When Mn<sub>2</sub>CoSi (space group P4/nmm, No. 129) (elements: metals) is calculated with DFT (r2SCAN), the energy of the cheapest swap of two unlike atoms is 0.33 eV.
When Al<sub>3</sub>SbTe<sub>3</sub> (space group Pc, No. 7) is calculated with r²SCAN+rVV10, the volume is 31.1 Å³/atom.
We ran DFT (r2SCAN) on Ti<sub>2</sub>BN(10-13) surface (space group P6<sub>3</sub>/mmc, No. 194) and found that its surface energy is 2.67 J/m2.
When cubic SrTaO<sub>3</sub>(111) surface is calculated with DFT (r2SCAN), the work function is 2.80 eV.
We ran hybrid DFT (HSE06) on Ba<sub>2</sub>LuBO<sub>2</sub>N<sub>2</sub> (space group P4/mmm, No. 123) and found that its computed band gap is 2.92 eV.
We ran r²SCAN+rVV10 on the (01-18) surface of Y2Mg2NiCuBi4 (space group R3m) (no spin) and found that its surface energy is 0.89 J/m2.
We ran DFT (r2SCAN) on Ti9Ta3Pd2Au14C8 (space group P-3m1) and found that its formation energy is -0.59 eV/atom.
We ran DFT (r2SCAN) on Ti<sub>5</sub>V<sub>4</sub>C<sub>6</sub> (space group C2/m, No. 12) and found that its formation energy is -0.78 eV/atom.
We ran hybrid DFT (HSE06) on KBa<sub>5</sub>(BO<sub>3</sub>)<sub>3</sub>Te (space group I4/mcm, No. 140) and found that its formation energy is -2.70 eV/atom.
When LaAg<sub>8</sub>Mn<sub>7</sub>F<sub>48</sub> (space group P1, No. 1) is calculated with r²SCAN+U (remark: the magnetic order is undecided), the largest atomic moment is 2.47 μB, the magnetisation is 0.17 T and the lead of parallel spins over the best other order is -13 meV per magnetic atom.
We ran DFT (r2SCAN) on Na<sub>2</sub>AuB<sub>5</sub>O<sub>9</sub> (space group P2<sub>1</sub>2<sub>1</sub>2<sub>1</sub>, No. 19) and found that its shear modulus is 49 GPa and its Young's modulus is 119 GPa.
We ran r²SCAN+rVV10 on CdSc2S4 (space group Fd-3m) and found that its density is 3.55 g/cm³, its energy above competing phases is -22 meV/atom and its cohesive energy is 4.98 eV/atom.
When Co3Al2Si3O12 (space group Ia-3d) is calculated with r²SCAN+U, the formation energy is -2.64 eV/atom.
We ran r²SCAN+rVV10 on BeGa<sub>2</sub>GeAs<sub>4</sub>(211) surface (space group I-42m, No. 121) and found that its surface energy is 1.01 J/m2.
We ran r²SCAN+rVV10 on AgCuInGaSe<sub>4</sub> (space group I-4, No. 82) and found that its volume is 24.4 Å³/atom.
When Rb<sub>2</sub>ZnO<sub>2</sub> (space group Ibam, No. 72) is calculated with DFT (r2SCAN), the density is 4.73 g/cm³, the energy above competing phases is 8 meV/atom and the cohesive energy is 3.15 eV/atom.
When Ce<sub>6</sub>UO<sub>12</sub> (space group R-3, No. 148) is calculated with DFT (r2SCAN), the volume is 15.8 Å³/atom.
We ran r²SCAN+U on FeTi<sub>4</sub>Sn<sub>3</sub>O<sub>16</sub> (space group C2/m, No. 12) and found that its bulk modulus is 207 GPa.
When K<sub>2</sub>W<sub>7</sub>S<sub>16</sub> (space group Pc, No. 7) is calculated with r²SCAN+rVV10, the formation energy is -0.92 eV/atom.
We ran DFT (r2SCAN) on VCo<sub>2</sub>Ru (space group Cmcm, No. 63) and found that its bulk modulus is 215 GPa.
When HgGaIO<sub>6</sub> (space group P-31c, No. 163) is calculated with r²SCAN+rVV10, the bulk modulus is 129 GPa.
When PbGaF<sub>7</sub> (space group P2<sub>1</sub>, No. 4) is calculated with hybrid DFT (HSE06), the computed band gap is 3.53 eV.
When TlMgF3 (space group Pm-3m) is calculated with r²SCAN, harmonic, the lowest optical phonon at Γ (negative if imaginary) by r2SCAN is 99 cm⁻¹, the highest phonon at Γ without the LO shift by r2SCAN is 389 cm⁻¹, the lowest phonon among the waves that double the cell (negative if imaginary) by r2SCAN is 52 cm⁻¹, the most imaginary phonon (negative, or 0 if there is none) by r2SCAN is 0 cm⁻¹, the top of the phonon spectrum by r2SCAN is 471 cm⁻¹ and the mean phonon frequency by r2SCAN is 224 cm⁻¹.
When NaW<sub>2</sub>O<sub>5</sub>(AsO<sub>4</sub>) (space group P2<sub>1</sub>2<sub>1</sub>2<sub>1</sub>, No. 19) is calculated with hybrid DFT (HSE06), the computed least direct gap is 3.25 eV.
We ran DFT (r2SCAN) on PdTi9O20 (space group I-4) and found that its magnetic moment is 0.00 μB/atom.
When the (112) surface of Ir3PtP2 (space group I41md) is calculated with DFT (r2SCAN), the surface energy is 1.83 J/m2.
When Tc<sub>3</sub>P (space group C2/m, No. 12) is calculated with DFT (r2SCAN), the volume is 13.3 Å³/atom.
We ran DFT-PBEsol on Cs2Pd3S4 (space group Fmmm) and found that its formation energy is -0.81 eV/atom.
When Ti<sub>3</sub>Al(112) surface (space group I4/mmm, No. 139) is calculated with DFT (r2SCAN), the surface energy is 1.94 J/m2.
When Mg<sub>2</sub>BN<sub>2</sub>Br (space group P-6m2, No. 187) is calculated with DFT (r2SCAN), the computed least direct gap is 1.81 eV.
When Y<sub>2</sub>Co<sub>2</sub>O<sub>7</sub> (space group Fd-3m, No. 227) is calculated with DFT (r2SCAN), the magnetic moment is 0.00 μB/atom.
We ran DFT-PBEsol on a dilute Cu solute in HfZr<sub>4</sub>N (space group C2/c, No. 15) and found that its heat of solution of Cu is 1.46 eV, its heat of solution of Cu at saturation is 2.00 eV, its change of volume by one atom of Cu is -8.4 Å³ and its excess of the heat at saturation over that from the element is 0.53 eV.